Computed values

β-Si3N4, complex formed by a P atom occupying a Si lattice site and a P atom occupying a Si lattice site (P_{Si}–P_{Si}), charge -1, spin 1/2, about C1 symmetry, nucleus: N with 2 Si at 1.73 Å and 1 P at 1.76 Å, 1.76 Å from the atom with the most spin
functional: HSE06
remark: this charge is never the stable one
¹⁴N principal hyperfine coupling constant (smallest in magnitude): -1.39 MHz
nitrogen-14 hyperfine interaction tensor eigenvalue with the middle absolute value: -1.85 MHz
A(¹⁴N) principal value (largest in magnitude): 6.01 MHz
core spin-polarisation contribution to the ¹⁴N Fermi contact term: -2.12 MHz